Simulation summary

Formula  Symmetry  Case  Functional  Remark  Result
fluorinated monoclinic HfO2(-111), with 18.3 F per nm²  -  one impact of a neutral 5 eV F atom, incident along the normal, on a line that passes 1.14 Å from F 1.0 Å above the top and 1.30 Å from Hf 0.5 Å below the top, slab at 0 K, at the moment of the greatest force on the projectile  RPBE on r²SCAN geometries  not checked against measurements; one trajectory, not a mean  potential energy change ΔE_pot from the resting slab and far-off projectile 1.47 eV
ferroelectric orthorhombic (Pca2_1) Hf0.5Zr0.5O2(001) sandwiched between short-circuited Ir(001) electrodes  -  8 cation layers thick, ordered alloy, fcc Ir strained to match the film, abrupt interfaces, single domain, polarization relative to cubic fluorite  PBEsol on r²SCAN+rVV10 geometries  not checked against measurements; the electrode is strained by up to 7.4%; an electrode reconstructed  internal electric field along the film normal (positive along the polarization) 2.5 MV/cm
GeSi3  P-4m2  Ca on Ge's site, an ordered alloy  DFT (r2SCAN)  this charge state isn't settled  local magnetic moment on the Ca atom in charge state +1, within its PAW sphere 0.03 μB; local magnetic moment on the Ca atom in charge state -1, within its PAW sphere 0.04 μB
InP(110)-supported Al_6 cluster (bare support)  -  best structure from the search, no reaction with the substrate  HSE06+D3(BJ)//r²SCAN+rVV10  the same calculation in r2SCAN+rVV10 missed its lab check; may include a change of the surface itself; rests on an intact structure that is metastable against reacting with the surface; the flat form isn't level  average adatom–adatom binding energy per atom of the cluster, isolated-adatom reference (positive = attractive) 0.63 eV; Eb/n relative to isolated gas-phase atoms (positive = bound) 3.16 eV; E_4 + E_2 − EN (adsorbed clusters, N the total number of atoms) 1.31 eV
aqueous [RuO(O2)(OH)2(H2O)]  -  trigonal bipyramidal, triplet, ligand bound by 1 O; ligand, in any protonation state: peroxide  B3LYP-D4/C-PCM with no outer waters  a ligand is largely a radical, so the oxidation state is only formal  r(O–H) for the most positive H 0.974 angstrom; zero-point vibrational energy (ZPVE) 162.7 kJ mol⁻¹; Ru coordination number 5
α-germanium  -  H interstitial (H_i), in the q = -1 charge state  DFT (PBEsol)  from a small supercell, whose images affect the defect strongly; the host's gap nearly or wholly closes in this functional; sensitive to a small gap between the defect's levels  k_stretch(H–Ge) for the nearest Ge 4.0 eV/Å²; bond-stretching force constant between hydrogen and each of its 2nd to 4th closest germanium atoms -0.4 eV/Å²; radial spring constant between hydrogen and the 5th to 7th closest germanium atoms 0.7 eV/Å²; radial spring constant between hydrogen and the 8th to 10th closest germanium atoms 0.1 eV/Å²
zincite (zinc monoxide)  -  N dopant on an O site (N_O), 1E20 defects/cc, defect charge -1, free-carrier scattering off  HSE06 (partly with r²SCAN force constants) + T-matrix and Boltzmann transport  the same calculation in r2SCAN missed its lab check on dopants that give free carriers  ⟨τph-def⁻¹⟩ at 1.5 THz (mass difference only) 0.00064 ns⁻¹; ⟨τph-def⁻¹⟩ at 2 THz (mass difference only) 0.0019 ns⁻¹; ⟨τph-def⁻¹⟩ at 3 THz (mass difference only) 0.014 ns⁻¹; ⟨τph-def⁻¹⟩ at 4 THz (mass difference only) 0.015 ns⁻¹
hydrogen interstitial defect in a-In-Zn-O, In/Zn = 1/5  -  N = 150 atoms, sample 1, EF − E_CBM = 0, with respect to ½H2  hybrid DFT (HSE06)  a learned potential made the glass; the activation energy is too high, to judge by measurements  combined formation (lowest) and long-range migration energy, E_f + Eb, in the +1 charge state 0.13 eV
gaseous Pt(C2H4)(CO)3⁺  -  doublet, cation of: tricarbonyl(ethylene)platinum  ωB97X-D3(BJ)  -  minimum Pt–C distance between central atom and ligand 1.994 angstrom; center-to-ligand d_max(Pt–C) 2.324 angstrom; narrowest C–Pt–C angle 95 degrees; maximum bond angle θ(C-Pt-C) 156 degrees; smallest C-Pt-C2H4 angle 93 degrees; largest C-Pt-C2H4 angle 143 degrees
aqueous conversion of [Mn(HPO4)(H2O)5] (octahedral, sextet, ligand bound by 1 phosphoryl O, protonated at phosphoryl O) to [Mn(HPO4)(H2O)4] (trigonal bipyramidal, sextet, ligand bound by 1 phosphoryl O, protonated at phosphoryl O)  -  balanced by liquid water; ligand, in any protonation state: phosphate  PBE0-D3(BJ)/SMD//B3LYP-D4 with no outer waters  not checked against measurements  ΔG°(25 °C) 5.4 kJ mol⁻¹
the aqueous cleavage of the Si-O bond of SiF3-OAs(OH)2 (a cluster model of arsenic-doped oxide) by HF  -  3 further explicit waters, etchant at 1 mol/L, associative path  B3LYP-D4/C-PCM  this method missed its lab check  free energy rise between the two structures that determine the ωB97M-V barrier (25 °C) 30.4 kJ mol⁻¹
the first intermediate in the aqueous cleavage of the B-N bond of B(NH2)(OH)-NHB(NH2)2 (a cluster model of boron nitride) by acid hydrolysis with H3O⁺  -  3 further explicit waters, etchant at 1 mol/L, associative path; at this point: adduct  B3LYP-D4/C-PCM  -  length of the B–N bond to the leaving group 1.486 angstrom
2×1-reconstructed clean Si(001) surface at +1.5% biaxial in-plane strain  -  reaction Sb (second layer) + Si (top layer) → Sb (top layer) + Si (second layer) (direct exchange between the top two layers; the two bonded atoms swap places directly, with no adatom or vacancy to help), surface supercell of 2.44 nm²  RPBE//r²SCAN+rVV10  not checked against measurements; a bare dimer is flat rather than buckled in some state; on this stretched face a flat dimer may be lower  energy of reaction -0.88 eV
am-Ga2O3  -  Ga atom (with a share of the trapped electrons; neighbours O at 1.91, 1.95 and 2.01 Å; nearest metal Ga at 2.45 Å; 1.63 Å from the defect) at an O vacancy holding one H (charge -1; as H on metal; the missing O was bonded to 3 Ga; nearest metals Ga at 1.1 Å, Ga at 1.6 Å, Ga at 2.5 Å, Ga at 3.1 Å and Ga at 3.4 Å)  LAK ΔSCF on r²SCAN geometries  not checked against measurements; a learned potential made the glass; metals trap two of the electrons, and in HSE06 such forms are almost never as stable as charge +1; without the cell's charged background, about 0.2 eV higher per unit of positive charge  Ga 2p BE shift vs. mean Ga BE of the defect-free film -0.02 eV
gaseous ZrBr3  -  partial pressure 10 Pa in 100 Pa of N2  unimolecular rate theory on ωB97M-V//PBE0-D3(BJ)  this method missed its lab check on main-group rates; a ground state's spin is unsure  log10(k_max / s⁻¹) for total one-step unimolecular decomposition at 100 °C, with k_max an upper bound -45.6; log10(k_max / s⁻¹) for total one-step unimolecular decomposition at 200 °C, with k_max an upper bound -33.3; log10(k_max / s⁻¹) for total one-step unimolecular decomposition at 300 °C, with k_max an upper bound -25.3; log10(k_max / s⁻¹) for total one-step unimolecular decomposition at 400 °C, with k_max an upper bound -19.8
Si substituting for Co at the coincidence interface of B20 CoSi(001) with TiN(001)  -  one antisite atom per 0.77 nm², matched at 4:9 surface cells, rotated by 0°, TiN strained by -2.4% and -2.4%  DFT (PBEsol)  the same calculation in r2SCAN missed its lab check; an idealized interface, with no sites tried inside the TiN; the interface was relaxed in a higher electronic state  Rice–Wang cohesion change ΔW_sep per antisite atom on the CoSi fracture surface (negative means embrittling, positive means strengthening) -0.53 eV